Computed values

calcium- and titanium-codoped wurtzite GaN, with 4.17% and 4.17% of cation sites occupied, respectively, σ = 0, single SQS configuration, Ga44Ca2Ti2N48 by DFT-LDA (remark: not checked against measurements) → k_t² 2.2 %
calcium- and silicon-codoped wurtzite AlN, with 8.33% and 8.33% of cation sites occupied, respectively, (0001) film, ε_xx = ε_yy = -2%, single SQS cell (Al40Ca4Si4N48) by DFT-LDA (remark: the same calculation in r2SCAN+rVV10 missed its lab check) → k_t² 4.6 %